Simulation summary

r2SCAN+rVV10 gives the (0001) surface of LiIO3 (R-3) an ionization potential (semilocal DFT) of 4.88 eV and a depth of the conduction band minimum below the vacuum level in semilocal DFT of 1.17 eV.
r²SCAN gives CaHoAl6 (P-6m2) (remark: 4f moments left out) a net magnetization of 0.00 μB/atom.
r²SCAN gives beta-BaCu$_2$S$_2$ a net magnetization of 0.00 μB/atom.
r2SCAN+rVV10 gives BiZnO2Cl (P21/m) a hole effective mass in the heaviest direction of 5.80 m_0, a splitting between the top two valence bands at the VBM of 0.51 eV, a smallest splitting between the lowest and next conduction bands near the conduction band minimum of 0.43 eV and a smallest separation ΔE$_{min}$ to the next band for near-edge hole states of 0.00 eV.